First-principles data

orthorhombic AgC6F5 (space group Cmcm, no. 63), (100)-oriented surface, terminated by 2 F, with 2 C beneath by r2SCAN+rVV10 -> surface energy σ 0.1 J/m^2
tetragonal BeZnSi2P4 (space group I-4, no. 82), V(P) by r2SCAN with HSE06 band edges -> (+/0) level relative to the valence band maximum 0.97 eV, (+/0) level's depth below the conduction band minimum 1.00 eV, (0/−) level relative to the valence band maximum 1.40 eV, (0/−) level's depth below the conduction band minimum 0.57 eV
tetragonal FeNi8 (space group I4/mmm, no. 139), dilute Si impurity by r2SCAN (remark: it replaces Fe) -> E_sol at the solubility limit 0.29 eV, change in volume on solute incorporation -1.4 Å³ per solute atom
C12H12CdCl2N2O2 (space group P-1), C vacancy, site 2i at 0.41 0.83 0.52, in equilibrium with the phases into which the crystal would decompose by r2SCAN+rVV10 with HSE06 band edges -> formation energy (charge +1, Fermi level at VBM) 0.62 eV, formation energy (charge 0, Fermi level at VBM) 0.90 eV, formation energy (charge -1, Fermi level at VBM) 4.73 eV, formation energy (charge -2, Fermi level at VBM) 8.86 eV
Cd3ZnTe4 (space group P-43m), (110) surface, ending in Te over 2 Cd and, on the other side, ending in CdZnTe2 over Te by r2SCAN+rVV10 -> avg. surface energy γs 0.38 J/m^2, directionally averaged mean tensile surface stress f 0.3 N/m
hexagonal La2O3 (space group P-3m1), O vacancy by HSE06 (remark: another spin is within 0.1 eV) -> net spin moment at charge -2 2 μB
orthorhombic CaY2O4 (space group Pnma, no. 62), (100)-oriented surface, terminated by a half layer of Ca, with O, O, Y, YO, O, O, YO, Y, O, O, 2 Ca and O beneath, from the bulk band edges by r2SCAN -> electron affinity (EA) 0.4 eV
rhombohedral Sr3CaRhO6 (space group R-3c, no. 167), (02-21)-oriented surface, O-terminated, with O, SrCaO (out of SrCaO2) and O beneath and, on the other side, terminated by O (out of SrCaO2), with Sr beneath by r2SCAN -> avg. surface energy γs 1.41 J/m^2, directionally averaged mean tensile surface stress f 0.1 N/m